Computed values

Q: What does r2SCAN+rVV10 give for tBuOH adsorbed on bare Mo(110) (intact molecule, surface coverage 0.89 nm^-2) (remark: this method missed its lab check)?
A: The adsorption energy E_ads (negative = exothermic) is -1.21 eV.

Q: What does RPBE//rev-vdW-DF2 give for the cyclo[CH2CH2CH2CHCH] surface species on nickel (111) (remark: the same calculation in rev-vdW-DF2 missed its lab check)?
A: The E_ads (negative if bound) is 0.19 eV and the formation energy relative to CH4(g) and H2(g) is 5.56 eV.

Q: What does RPA@PBEsol//r2SCAN+rVV10 give for adsorbed HBr on the NH-terminated TiN(111) surface, with NH groups occupying all of the next N positions (intact molecule, surface coverage 1.08 nm^-2) (remark: not checked against measurements; an idealized termination; at best metastable, as a reacted form is lower in r2SCAN+rVV10)?
A: The adsorption energy E_ads (negative = exothermic) is -0.27 eV.

Task: estimate the optB88-vdW//rev-vdW-DF2 result for TiI4 adsorbed on Si/Ti-terminated C54-TiSi2(131) (axes a < b < c) (remark: the same calculation in rev-vdW-DF2 missed its lab check; some starts fell apart, so it may be short-lived).
Answer: E_ads (negative if bound) -3.95 eV and energy of formation from Ti(s), HI(g) and H2(g) -8.69 eV

Task: estimate the rev-vdW-DF2//r2SCAN+rVV10 result for pyridine adsorbed on fluorinated bixbyite Y2O3(111), with 3.1 bridging F per nm² (intact molecule, surface coverage 0.52 nm^-2) (remark: not checked against measurements).
Answer: adsorption energy E_ads (negative = exothermic) -1.19 eV

Task: estimate the rev-vdW-DF2//r2SCAN+rVV10 result for CF2/Si(111):H, with each top-layer Si bonded to a single H (intact molecule, surface coverage 0.87 nm^-2) (remark: not checked against measurements; at best metastable, as a reacted form is lower in r2SCAN+rVV10).
Answer: adsorption energy E_ads (negative = exothermic) -0.11 eV

Task: estimate the rev-vdW-DF2 result for SiHF3 adsorbed on the Si/Ti termination of Ti5Si3(0001) (remark: this method missed its lab check; the program warned about an electronic state).
Answer: E_ads (negative if bound) -1.89 eV and formation energy referenced to gas-phase HF, SiH4 and H2 -5.80 eV

Task: estimate the RPA+rSE@PBEsol//r2SCAN+rVV10 result for the HF/H-diamond(111) adsorption system (one H per top C atom) (intact molecule, surface coverage 1.14 nm^-2) (remark: not checked against measurements).
Answer: adsorption energy E_ads (negative = exothermic) -0.10 eV

Task: estimate the ωB97M-V//r2SCAN+rVV10 result for CHF3/H/Si0.5Ge0.5(100)-(2×1) with 1 ML H, i.e. one H per surface dimer atom (intact molecule, surface coverage 0.82 nm^-2) (remark: not checked against measurements; one random arrangement of the alloy).
Answer: adsorption energy E_ads (negative = exothermic) -0.23 eV

Q: What does ωB97M-V//r2SCAN+rVV10 give for W(NtBu)2(NMe2)2 adsorbed on amorphous Al2O3 with 7.2 OH per nm² (coverage 0.45 per nm², intact) (remark: not checked against measurements; one small patch, and a learned potential made the glass; the surface is metastable, as it has a lower form; at best metastable, as a reacted form is lower in r2SCAN+rVV10)?
A: The adsorption energy E_ads (negative = exothermic) is -1.71 eV.

Q: What does HSE06-D3//r2SCAN+rVV10 give for trimethylsiloxy-functionalized α-cristobalite SiO2(101) (2.4 OSiMe3 and 2.4 OH per nm²) with adsorbed SiH2 (intact molecule, surface coverage 0.61 nm^-2) (remark: not checked against measurements; distant slab atoms move, so it may depend on the cell's size; one of several forms of this termination; at best metastable, as a reacted form is lower in r2SCAN+rVV10)?
A: The adsorption energy E_ads (negative = exothermic) is -1.21 eV.

Task: estimate the RPBE-D3//r2SCAN+rVV10 result for AlCl3 adsorbed on bare anatase TiO2(101) (coverage 0.86 per nm², intact) (remark: not checked against measurements; counts from the monomer, though the vapour can be largely dimers).
Answer: adsorption energy E_ads (negative = exothermic) -2.27 eV

Task: estimate the CCSD(T)-corrected RPA+rSE//r2SCAN+rVV10 result for RuCp2 adsorbed on bare β-Si3N4(0001) (intact molecule, surface coverage 0.67 nm^-2) (remark: not checked against measurements; partly dissociated, with a bond stretched by over 18%; the surface is metastable, as it has a lower form).
Answer: adsorption energy E_ads (negative = exothermic) -2.25 eV

Q: What does r2SCAN+rVV10 give for clean NiAl(110) with adsorbed N2 (intact molecule, surface coverage 1.08 nm^-2) (remark: this method missed its lab check)?
A: The adsorption energy E_ads (negative = exothermic) is -0.21 eV.

Q: What does r2SCAN+rVV10 give for HNEt2 adsorbed on bare Rh(111) (intact molecule, surface coverage 1.01 nm^-2) (remark: this method missed its lab check)?
A: The adsorption energy E_ads (negative = exothermic) is -1.68 eV.

Task: estimate the optB88-vdW//rev-vdW-DF2 result for Ru(CO)5* on Al-terminated RuAl(100) (remark: the same calculation in rev-vdW-DF2 missed its lab check).
Answer: E_ads (negative if bound) -2.15 eV and E_f (vs. Ru(s), CH4(g), H2O(g), H2(g)) 7.68 eV

Q: What does rev-vdW-DF2//r2SCAN+rVV10 give for H2O on hydroxylated monoclinic HfO2(001) with 7.6 bridging OH per nm² (intact molecule, surface coverage 0.95 nm^-2) (remark: not checked against measurements)?
A: The adsorption energy E_ads (negative = exothermic) is -0.84 eV.

Task: estimate the rev-vdW-DF2//r2SCAN+rVV10 result for H2O adsorbed on AlN(0001), with OH on three in four of the top Al atoms and H2O on the rest (coverage 1.00 per nm², intact) (remark: not checked against measurements; the slab has an unscreened polarization field; the surface is metastable, as it has a lower form).
Answer: adsorption energy E_ads (negative = exothermic) -0.75 eV

Task: estimate the r2SCAN+rVV10 result for P(OEt)3 adsorbed on bare Cu(111) (intact molecule, surface coverage 0.67 nm^-2) (remark: this method missed its lab check).
Answer: adsorption energy E_ads (negative = exothermic) -2.16 eV

Q: What does HSE06-D3//r2SCAN+rVV10 give for Ti(NMe2)4 adsorbed on bare β-Ga2O3(010) (intact molecule, surface coverage 0.73 nm^-2) (remark: not checked against measurements; partly dissociated, with a bond stretched by over 18%; the surface is metastable, as it has a lower form; a bond of the surface opens)?
A: The adsorption energy E_ads (negative = exothermic) is -4.99 eV.

Q: What does rev-vdW-DF2 give for HCHO/t-WSi2(112) (Si-terminated) (remark: this method missed its lab check)?
A: The E_ads (negative if bound) is -1.87 eV and the formation energy referenced to gas-phase CH4, H2O and H2 is 0.46 eV.

Task: estimate the r2SCAN+rVV10//rev-vdW-DF2 result for SiCl4 adsorbate on Ni-terminated δ-Ni2Si(100) (lattice axes b < a < c) (remark: the same calculation in rev-vdW-DF2 missed its lab check).
Answer: E_ads (negative if bound) -1.14 eV and formation energy referenced to gas-phase HCl, SiH4 and H2 -4.47 eV

Q: What does optB88-vdW//rev-vdW-DF2 give for H2 on CH2CHCH2-precovered Ir(111) (1.9 CH2CHCH2/nm²) (slab cell with a surface area of 1.03 nm²) (remark: the same calculation in rev-vdW-DF2 missed its lab check on clean surfaces)?
A: The E_ads (negative if bound) is -0.10 eV and the change in adsorbate binding energy from the clean surface (positive = weakened, negative = strengthened) is -0.04 eV.

Q: What does optB88-vdW//rev-vdW-DF2 give for adsorbed SiH3Cl on NiSi(111) (mixed Ni/Si termination, 2.6 Si/nm² preadsorbed) (slab cell with a surface area of 1.16 nm²) (remark: the same calculation in rev-vdW-DF2 missed its lab check on clean surfaces)?
A: The E_ads (negative if bound) is -0.41 eV and the change in adsorbate binding energy from the clean surface (positive = weakened, negative = strengthened) is 0.00 eV.

Q: What does r2SCAN+rVV10//rev-vdW-DF2 give for Mo(C6H6)2/t-MoSi2(112) (Si-terminated) (remark: the same calculation in rev-vdW-DF2 missed its lab check)?
A: The E_ads (negative if bound) is -1.14 eV and the energy of formation from Mo(s), CH4(g) and H2(g) is 14.88 eV.

Task: estimate the vdW-DF2 result for tBuOH adsorbed on bare cubic TaN(100), distorted (intact molecule, surface coverage 0.65 nm^-2) (remark: the same calculation in r2SCAN+rVV10 missed its lab check; the thin slab distorts; the surface is metastable, as it has a lower form).
Answer: adsorption energy E_ads (negative = exothermic) -1.04 eV